Simulation summary

When Si-site C at the Si-core 90° partial (Shockley type, basal plane) in SiC [#186] (4H polytype, Burgers vector 1/3⟨1-100⟩, line along ⟨11-20⟩, glide plane (0001), core structure: glide set, with the double-period reconstruction, one defect per 12.3 Å of line) is calculated with HSE06 on r2SCAN geometries (remark: not checked against measurements), the stable q (core site, E_F − E_V = E_g/2) is 0.00 e, the lowest-formation-energy charge state in the bulk crystal, E_F at midgap is 0.00 e and the charge transition level ε(+2/0) at the dislocation core, relative to the bulk VBM is 0.93 eV. We ran r2SCAN on AlN [F-43m] (in shear on (111) along [1-10], other stresses relaxed) (remark: on a k-mesh that may miss the band edges) and found that its calculated band gap at 17.5% shear strain is 3.26 eV, its calculated band gap at 21% shear strain is 3.23 eV, its calculated band gap at 24.5% shear strain is 3.24 eV, its calculated band gap at 28% shear strain is 3.26 eV, its calculated band gap at 30.2% shear strain is 3.28 eV and its calculated band gap at 31.5% shear strain is 3.29 eV.